Calculated properties

RuPtPd4Bi6 (R-3)
functional: GGA-PBEsol
volume: 22 Å³/atom